DFT-r2SCAN run on InGaZnO4 with an amorphous structure, O atom (bonded to 1 In and 2 Ga; 3.51 Å from the defect) at an O vacancy holding two H (charge +2; as one H on metal and a hydroxyl; the missing O was bonded to 2 In and 1 Zn; nearest metals In at 2.0 Å, In at 2.3 Å, Zn at 2.7 Å, Ga at 3.4 Å and Ga at 3.6 Å) (remark: such values missed their lab check; a learned potential made the glass; the structure isn't a minimum in HSE06) finished: ¹⁷O quadrupolar coupling constant C_Q = -3.19 MHz, asymmetry parameter η of the electric field gradient tensor = 0.88
LAK on r2SCAN geometries run on amorphous In-Zn oxide (In:Zn = 1:3), O atom (of a hydroxyl; neighbours Zn at 1.96 Å (which has 4 O), In at 2.13 Å (6 O); H at 0.966 Å; 0.97 Å from the defect) at interstitial H (charge -1; as a hydroxyl; nearest metals Zn at 2.4 Å, In at 2.5 Å, Zn at 2.6 Å, In at 2.6 Å and Zn at 2.8 Å) (remark: such values missed their lab check; a learned potential made the glass; metals trap two of the electrons, and in HSE06 such forms are almost never as stable as charge +1; includes a lasting rearrangement of the glass) finished: ¹⁷O quadrupolar coupling constant C_Q = -6.72 MHz, asymmetry parameter η of the electric field gradient tensor = 0.69
DFT-r2SCAN run on non-crystalline In–Ga–Zn oxide with [In]:[Ga]:[Zn] = 1:2:1, O atom (bonded to 3 Ga; 1.85 Å from the defect) at interstitial H (charge +1; as a hydroxyl; nearest metals Ga at 2.3 Å, Zn at 2.4 Å, Ga at 2.5 Å, Zn at 2.7 Å and Ga at 2.9 Å) (remark: such values missed their lab check; a learned potential made the glass; the sign means little, as η is near 1) finished: ¹⁷O quadrupolar coupling constant C_Q = -4.42 MHz, asymmetry parameter η of the electric field gradient tensor = 0.95
DFT-r2SCAN run on non-crystalline In–Ga–Zn oxide with [In]:[Ga]:[Zn] = 1:3:2, O atom (bonded to 1 In, 1 Ga and 1 Zn; 3.50 Å from the defect) at interstitial H (charge -1; as a hydroxyl; nearest metals Zn at 2.5 Å, In at 2.7 Å, Ga at 2.8 Å, In at 2.8 Å and In at 3.0 Å) (remark: such values missed their lab check; a learned potential made the glass; metals trap two of the electrons, and in HSE06 such forms are almost never as stable as charge +1; includes a lasting rearrangement of the glass) finished: ¹⁷O quadrupolar coupling constant C_Q = 4.90 MHz, asymmetry parameter η of the electric field gradient tensor = 0.60
DFT-r2SCAN run on amorphous In-Zn oxide (In:Zn = 1:1), O atom (bonded to 1 In and 3 Zn; 3.93 Å from the defect) at an O vacancy holding two H (charge 0; as two H on metals; the missing O was bonded to 3 In and 1 Zn; nearest metals Zn at 1.9 Å, In at 2.1 Å, In at 2.2 Å, In at 2.7 Å and Zn at 3.2 Å) (remark: such values missed their lab check; a learned potential made the glass; the sign means little, as η is near 1) finished: ¹⁷O quadrupolar coupling constant C_Q = 2.61 MHz, asymmetry parameter η of the electric field gradient tensor = 0.91
DFT-r2SCAN run on non-crystalline In–Ga–Zn oxide with [In]:[Ga]:[Zn] = 2:2:1, O atom (bonded to 1 In and 2 Ga; 3.00 Å from the defect) at interstitial H (charge -1; as H on metal; nearest metals In at 1.9 Å, In at 2.0 Å, Ga at 2.8 Å, Ga at 3.0 Å and In at 3.3 Å) (remark: such values missed their lab check; a learned potential made the glass; usually not the lowest form at this charge) finished: ¹⁷O quadrupolar coupling constant C_Q = 5.15 MHz, asymmetry parameter η of the electric field gradient tensor = 0.81
LAK on r2SCAN geometries run on amorphous In-Ga-O with In:Ga = 1:5, O atom (bonded to 1 In and 2 Ga; 2.56 Å from the defect) at an O vacancy holding two H (charge 0; as two H on metals; the missing O was bonded to 1 In and 3 Ga; nearest metals Ga at 2.1 Å, Ga at 2.1 Å, In at 2.3 Å, Ga at 2.8 Å and In at 3.5 Å) (remark: such values missed their lab check; a learned potential made the glass) finished: ¹⁷O quadrupolar coupling constant C_Q = 4.98 MHz
LAK on r2SCAN geometries run on amorphous In-Ga-O with In:Ga = 1:2, O atom (bonded to 1 In and 2 Ga at 1.83 to 2.44 Å), defect-free, quenched sample 2 (remark: such values missed their lab check; a learned potential made the glass) finished: ¹⁷O quadrupolar coupling constant C_Q = 4.36 MHz
HSE06 on r2SCAN geometries run on non-crystalline In–Ga–Zn oxide with [In]:[Ga]:[Zn] = 10:1:1, O atom (bonded to 4 In at 2.13 to 2.44 Å), defect-free, quenched sample 1 (remark: such values missed their lab check; a learned potential made the glass) finished: ¹⁷O quadrupolar coupling constant C_Q = 1.79 MHz
HSE06 on r2SCAN geometries run on amorphous In-Ga-O with In:Ga = 2:1, O atom (bonded to 4 In at 2.08 to 2.40 Å), defect-free, quenched sample 2 (remark: such values missed their lab check; a learned potential made the glass) finished: ¹⁷O quadrupolar coupling constant C_Q = 2.62 MHz
r2SCAN with semicore states run on In2O3 with an amorphous structure, O atom (bonded to 4 In at 2.07 to 2.21 Å), defect-free, quenched sample 3 (remark: such values missed their lab check; a learned potential made the glass; the sign means little, as η is near 1) finished: ¹⁷O quadrupolar coupling constant C_Q = 2.75 MHz
DFT-r2SCAN run on amorphous In-Ga-O with In:Ga = 3:1, O atom (neighbours In at 2.04 Å (which has 5 O), In at 2.11 Å (6 O), In at 2.12 Å (6 O); 2.55 Å from the defect) at an O vacancy holding one H (charge -1; as H on metal; the missing O was bonded to 1 In and 2 Ga; nearest metals Ga at 1.7 Å, Ga at 1.9 Å, In at 2.0 Å, In at 3.2 Å and Ga at 3.2 Å) (remark: such values missed their lab check; a learned potential made the glass; it may ionize in a larger cell; metals trap two of the electrons, and in HSE06 such forms are almost never as stable as charge +1) finished: ¹⁷O quadrupolar coupling constant C_Q = 2.88 MHz, asymmetry parameter η of the electric field gradient tensor = 0.38